{"compound": "non-crystalline Ta2O5 with 4.7 surface OH groups per square nanometer", "system": "acetylacetone (enol) adsorbed, A = 1.27 nm² per cell", "method": "transition-state theory on rev-vdW-DF2//r²SCAN+rVV10", "remark": "not checked against measurements; one patch of a glass that a learned potential made; the slab has a lower form", "Arrhenius desorption activation energy of the intact molecule at 250 °C [eV]": 1.07, "log10 k_des (k_des in s⁻¹) for desorption of the intact molecule at 150 °C": 6.2, "log10 k_des (k_des in s⁻¹) for desorption of the intact molecule at 250 °C": 8.7, "log10 k_des (k_des in s⁻¹) for desorption of the intact molecule at 350 °C": 10.3, "log10 k_des (k_des in s⁻¹) for desorption of the intact molecule at 450 °C": 11.5}
{"compound": "orthorhombic Al6Re intermetallic", "space_group": "Cmcm, #63", "system": "random distribution of Al on the Re sublattice, 43% of Re sites, equivalent to 6.1 per 100 total lattice sites", "method": "r²SCAN on PBEsol geometries", "remark": "the perfect host distorts too", "N(EF) [states/(eV atom)]": 0.34}
{"compound": "gaseous Mo(CO)5(CNMe)", "system": "name: pentacarbonyl(methyl isocyanide)molybdenum", "method": "B2GP-PLYP-D3(BJ)//ωB97X-D3(BJ)", "remark": "not checked against measurements", "adiabatic ionization potential [eV]": 7.70}
{"compound": "4H-SiC", "system": "Si vacancy, polytype 4H, defect charge -2, total spin 1, occupying the quasicubic silicon lattice site, point group close to Cs", "method": "PBEsol on HSE06 geometries", "remark": "such values missed their lab check; not fully relaxed; not corrected for spin contamination; values under 150 MHz may be the supercell's", "axial ZFS DSS from the spin-spin interaction alone [MHz]": 1620, "spin-spin ZFS parameter abs(ESS) [MHz]": 117}